DFT results

Q: What does RPA on RPBE's orbitals, for r2SCAN's lowest face give for orthorhombic Mg2 Os1 Y3 in Cmmm?
A: The surface formation energy calculated within the random-phase approximation (RPA) is 0.95 J m⁻².